CH2C* dissociation into CH2* and C* on Ni(111) by r2SCAN+rVV10//rev-vdW-DF2 (remark: not checked against measurements) => ΔE_rxn (species adsorbed separately) 0.84 eV
reaction Rh(CH2CHCH2)(CO)2* → Rh(CO)2* + CH2CHCH2* on Si-terminated MnP-type RhSi(011) (axes b < a < c) by r2SCAN+rVV10//rev-vdW-DF2 (remark: this method puts whole depositions too far uphill) => ΔE_rxn (species adsorbed separately) -0.45 eV
uncovered Ir(111) surface, reaction NMe2* → NMe* + CH3* (ligand's decomposition on a metal; following HNMe2 → NMe2* + H), 1.02 nm² simulation cell by r2SCAN+rVV10 (remark: not checked against measurements) => energy change of the reaction -0.33 eV, ΔEr (product at best site found) -0.56 eV
amorphous HfO2 surface with an OH density of 6.7 nm⁻², reaction Hf(NMe2)4 → HfC8H24N4(H)* (in which the surface's O-H bond parts, with what it took from the surface in brackets; Hf(NMe2)4 = tetrakis(dimethylamido)hafnium) at a full inhibitor layer of methoxytrimethylsilane (bound by SiMe3(OMe) + H* → SiC3H9* + CH4O; 2.5 per nm²), 1.19 nm² periodic slab model by HSE06-D3(BJ)//r2SCAN+rVV10 (remark: not checked against measurements; a product has no bond to the surface, and might desorb; one patch of a glass that a learned potential made) => ΔE, separated reactants → adsorbed products -0.82 eV
decomposition of surface-bound CH2C(O)CHC(C)O to surface-bound CH2C(O)CHCC and oxygen adatom on Co(0001) by RPBE//rev-vdW-DF2 (remark: not checked against measurements) => ΔE_rxn (species adsorbed separately) -0.66 eV
otherwise H-terminated Si(001)-(2×1), reaction Cl* + H* → HCl(g) (recombinative desorption) at neighbouring atoms of two dimers in one row (Si-Cl and C-H), 2.36 nm² simulation cell by HSE06-D3(BJ)//r2SCAN+rVV10 (remark: not checked against measurements; other bonds change too; the surface rearranged as it relaxed) => ΔE to the non-interacting products (reaction energy) 3.72 eV, reaction energy with products still adsorbed 3.41 eV, ΔE_des of the gaseous product 0.31 eV
bare Si(100)-p(2×2), buckled-dimer reconstruction, reaction HfCp(NMe2)3 → Hf(C5H5)(NMe2)2* + NMe2* (dissociative adsorption), 1.18 nm² simulation cell by HSE06-D3(BJ)//r2SCAN+rVV10 (remark: not checked against measurements) => E(product) − E(separated reactants) -3.10 eV, reaction energy at the most stable site found, from separated reactants to product -4.22 eV
bond scission in SiBrCl2* yielding SiCl2* + Br* on hexagonal MoSi2(10-11) terminated by Si atoms by optB88-vdW//rev-vdW-DF2 (remark: not checked against measurements; the surface itself rearranges) => ΔE_rxn (species adsorbed separately) -0.89 eV
methylated amorphous SiO2 (a model of SiOCH), with 2.8 Si-CH3 and 1.4 OH per nm², carrying the product of O-H* + Ru(cymene)(chd) → O-Ru(cymene)(chd·H)*, reaction Ru(cymene)(chd·H)* + H2 → Ru(chd·H)(H2)* + cymene (with further changes of bonds), 1.45 nm² periodic slab model by rev-vdW-DF2//r2SCAN+rVV10 (remark: not checked against measurements; one patch of a glass that a learned potential made; other bonds change too; the slab may have a lower form) => ΔE, separated reactants → adsorbed products 0.49 eV, net reaction energy with reactants and products at infinite separation 1.18 eV, gaseous product desorption energy 0.68 eV
reaction tmeda* → CH3N(CH2)CH2CH2N(CH3)CH3* + H* on Co/Si-terminated CoSi(100), tmeda: tetramethylethylenediamine by optB88-vdW//rev-vdW-DF2 (remark: not checked against measurements) => ΔE_rxn (species adsorbed separately) 0.31 eV
reaction Ti(cyclo[CCHCHCHCH])(N(CH3)2)3* → Ti(N(CH3)2)3* + cyclo[CCHCHCHCH]* on Si-terminated C49-TiSi2(021) (axes a < c < b) by RPBE//rev-vdW-DF2 (remark: this method puts whole depositions too far uphill) => ΔE_rxn (species adsorbed separately) -0.02 eV
decomposition of adsorbed CCCCC to adsorbed CCCC and adsorbed atomic carbon on Al/Sc-terminated Al3Sc(111) by r2SCAN+rVV10//rev-vdW-DF2 (remark: not checked against measurements; an adsorbed atom has sunk below the surface) => ΔE_rxn (species adsorbed separately) -0.07 eV
hydroxylated anatase TiO2(001), with 4.7 terminal OH per nm², reaction O-H* + InMe3 → O-InMe2* + CH4 (first ligand exchange), 1.28 nm² cell by HSE06-D3(BJ)//r2SCAN+rVV10 (remark: not checked against measurements; other bonds change too) => net reaction energy including product desorption, from separated reactants to separated products -2.00 eV, ΔE_rxn from the separated reactants to the adsorbed products, prior to desorption -2.04 eV, ΔE_des of the gaseous product 0.04 eV
amorphous Al2O3 surface with an OH density of 7.2 nm⁻², reaction C2H5S* + H2 → EtSH + H* at a full inhibitor layer of ethanethiol (bound by EtSH + OH* → C2H5S* + H2O; 4.5 per nm²), 1.11 nm² periodic slab model by ωB97M-V//r2SCAN+rVV10 (remark: r2SCAN+rVV10 missed its lab check on layers' densities and losses; one patch of a glass that a learned potential made; the slab has a lower form) => ΔE, separated reactants → adsorbed products 0.56 eV, net reaction energy with reactants and products at infinite separation 1.33 eV, gaseous product desorption energy 0.76 eV
Mo native oxide, modeled as a-MoO3 with 4.1 OH/nm², reaction O-H* + Hf(NMe2)4 → O-Hf(NMe2)3* + HNMe2 (Hf(NMe2)4 = tetrakis(dimethylamido)hafnium), 1.46 nm² periodic slab model by rev-vdW-DF2//r2SCAN+rVV10 (remark: not checked against measurements; its electronic state is in doubt; one patch of a glass that a learned potential made) => net reaction energy with reactants and products at infinite separation -1.59 eV
the reaction CH2C* → CHC* + H* on Ru(10-15) by optB88-vdW//rev-vdW-DF2 (remark: not checked against measurements) => ΔE_rxn (species adsorbed separately) -0.47 eV